{"formula": "O in place of one W atom in the top plane of the W(100) surface", "case": "O relaxes off the site", "xc": "rev-vdW-DF2", "remark": "this method missed its lab check on pure metals; metastable, as the impurity lies lower away from the site", "formation energy of substitutional O on the W site relative to H2O(g) − H2(g) and W(s) [eV]": -0.89, "ΔE_seg (this site minus the equivalent site at 4.6 Å depth) [eV]": -4.13}
{"formula": "substitutional Si impurity at a lattice site 1.2 Å beneath the (110) surface of Cu", "xc": "RPBE on rescaled rev-vdW-DF2 geometries", "remark": "the same calculation in rev-vdW-DF2 missed its lab check on pure metals", "substitution energy of Si for Cu relative to bulk Si and bulk Cu [eV]": -0.31, "ΔE_seg (this site minus the equivalent site at 3.7 Å depth) [eV]": -0.12}
{"formula": "Sb on Ta's site in amorphous Ta36Si14N50", "case": "mean over sites", "xc": "PBEsol on r²SCAN geometries", "remark": "not checked against measurements; a learned potential made the glass; the glass settled further at some sites; only 1 site gave a value", "substitutional energy with respect to bulk antimony and bulk tantalum [eV]": 3.57}
{"formula": "one Mo atom filling a single Ir vacancy 3.5 Å beneath the Si-terminated (011) facet of IrSi", "case": "lattice parameters b < a < c", "xc": "RPBE on rescaled rev-vdW-DF2 geometries", "remark": "the same calculation in rev-vdW-DF2 missed its lab check on pure metals", "substitution energy of Mo for Ir relative to bulk Mo and bulk Ir [eV]": 1.32}